First-principles data

(100)-oriented NaCl-type thorium monophosphide surface
functional: r2SCAN meta-GGA
E_vac − EF: 2.93 eV

double perovskite Nd2O6TiZn
functional: r2SCAN meta-GGA
G: 74 GPa
modulus of elasticity in tension: 196 GPa

(331)-oriented AlLiPt2 surface [Fm-3m, No. 225]
functional: r2SCAN+rVV10
surface energy: 1.80 J/m²

orthorhombic Bi2Se3 [Pnma]
functional: HSE06 hybrid DFT
calculated minimum vertical gap between the valence and conduction bands: 1.53 eV
experiment: Bi2Se3 (tetradymite, R-3m): band gap 0.27 eV (298 K)

Ca2PN3 [Cmce]
functional: an estimate of Eu²⁺'s light (r2SCAN+U ΔSCF and a learned potential's force constants)
estimated Stokes shift of divalent europium luminescence: 0.36 eV
estimated Eu²⁺ emission bandwidth at 300 K: 252 meV

NaCl-type strontium sulfide
functional: r2SCAN meta-GGA
formation energy from the elements: -2.46 eV per atom
experiment: formation enthalpy -472.4 kJ/mol (298 K)

GeHfO6Sn [P312, No. 149]
functional: r2SCAN meta-GGA
calculated density: 7.68 g/cm^3
energy above the convex hull of competing phases: 90 meV/atom
cohesive energy: 5.81 eV per atom

HfZrO2 [P31m]
functional: r2SCAN meta-GGA
compression modulus: 217 GPa